Computed values

r2SCAN-D4//ωB97X-D3(BJ) predicts that the gas-phase dissociative ionization e⁻ + P(NH2)(NHtBu)2 → P(NH2)(NHtBu) + NHtBu⁺ (rearranged) + 2 e⁻ (remark: not checked against measurements) has a thermochemical threshold at 0 K of 7.97 eV. B2GP-PLYP-D3(BJ)//ωB97X-D3(BJ) gives the gas-phase dissociative ionization e⁻ + BCl2(hfac) → BCl2⁺ + hfac + 2 e⁻ (hfac: hexafluoroacetylacetonato) (remark: not checked against measurements) a thermochemical threshold at 0 K of 12.88 eV. B2GP-PLYP-D3(BJ)//ωB97X-D3(BJ) predicts that the gas-phase dissociative ionization e⁻ + CoCp(C2Me2) → CoCp⁺ + MeC≡CMe + 2 e⁻ (C2Me2: 2-butyne) (remark: not checked against measurements; a ground state's spin is unsure; spin-contaminated) has a thermochemical threshold at 0 K of 8.66 eV. CCSD(T)//ωB97X-D3(BJ) gives the gas-phase ion-pair formation e⁻ + Zr(NH2)(NMe2) → Zr(NH2)⁻ + NMe2⁺ (rearranged) + e⁻ (remark: not checked against measurements; a ground state's spin is unsure) a thermochemical threshold at 0 K of 9.08 eV. r2SCAN-D4//ωB97X-D3(BJ) predicts that the dissociative electron attachment channel of gaseous Sb(tBu)Cl2 that releases the tert-butyl anion and leaves neutral SbCl2 (remark: not checked against measurements) has a thermochemical threshold at 0 K of 2.19 eV. CCSD(T)//ωB97X-D3(BJ) predicts that the gas-phase dissociative electron attachment e⁻ + TeMe(OtBu) → TeMe + OtBu⁻ (remark: not checked against measurements) has a thermochemical threshold at 0 K of 0.41 eV. PBE0-D3(BJ)//ωB97X-D3(BJ) gives the gas-phase dissociative electron attachment e⁻ + FeCpMe(CO)2 → FeMe(CO)2 + Cp⁻ (remark: not checked against measurements; the double hybrid and the other functionals disagree; a ground state's spin is unsure) a thermochemical threshold at 0 K of 1.60 eV. CCSD(T)//ωB97X-D3(BJ) gives the gas-phase dissociative ionization e⁻ + Ti(NH2)3(NMe2) → Ti(NH2)3 + NMe2⁺ (rearranged) + 2 e⁻ (remark: not checked against measurements) a thermochemical threshold at 0 K of 9.20 eV.